First-principles data

According to r2SCAN, CuRhO2 [P63/mmc, no. 194] (absolute temperature 300 K) has an upper cut-off frequency enclosing 50% of the integrated spectral thermal conductivity κ(ω) of 91 cm⁻¹ and an upper cut-off frequency enclosing 90% of the integrated spectral thermal conductivity κ(ω) of 218 cm⁻¹.
According to r2SCAN, CuMg2V2O8 [P21/c, no. 14] (absolute temperature 300 K) has an upper cut-off frequency enclosing 50% of the integrated spectral thermal conductivity κ(ω) of 73 cm⁻¹ and an upper cut-off frequency enclosing 90% of the integrated spectral thermal conductivity κ(ω) of 224 cm⁻¹.
At the r2SCAN+U level, VO2 [P4/ncc] (at 300 K) shows an upper cut-off frequency enclosing 50% of the integrated spectral thermal conductivity κ(ω) of 75 cm⁻¹ and an upper cut-off frequency enclosing 90% of the integrated spectral thermal conductivity κ(ω) of 241 cm⁻¹.
At the r2SCAN level, ZnAl10O16 [R3m] (at 600 K) shows an upper cut-off frequency enclosing 50% of the integrated spectral thermal conductivity κ(ω) of 103 cm⁻¹ and an upper cut-off frequency enclosing 90% of the integrated spectral thermal conductivity κ(ω) of 264 cm⁻¹.
According to r2SCAN, Sr2TbCu2GaO7 [Ima2, no. 46] (absolute temperature 300 K) has an upper cut-off frequency enclosing 50% of the integrated spectral thermal conductivity κ(ω) of 63 cm⁻¹ and an upper cut-off frequency enclosing 90% of the integrated spectral thermal conductivity κ(ω) of 312 cm⁻¹.
According to r2SCAN+U, Zn2Mn2Nb2O9 [P-3c1, no. 165] (absolute temperature 300 K) has an upper cut-off frequency enclosing 50% of the integrated spectral thermal conductivity κ(ω) of 61 cm⁻¹ and an upper cut-off frequency enclosing 90% of the integrated spectral thermal conductivity κ(ω) of 276 cm⁻¹.
According to r2SCAN, BaGd2O4 [Fd-3m, no. 227] (absolute temperature 600 K) has an upper cut-off frequency enclosing 50% of the integrated spectral thermal conductivity κ(ω) of 39 cm⁻¹ and an upper cut-off frequency enclosing 90% of the integrated spectral thermal conductivity κ(ω) of 110 cm⁻¹.
According to r2SCAN, Nd2Ta2O7Cl2 [C2/m, no. 12] (absolute temperature 600 K) has an upper cut-off frequency enclosing 50% of the integrated spectral thermal conductivity κ(ω) of 69 cm⁻¹ and an upper cut-off frequency enclosing 90% of the integrated spectral thermal conductivity κ(ω) of 287 cm⁻¹.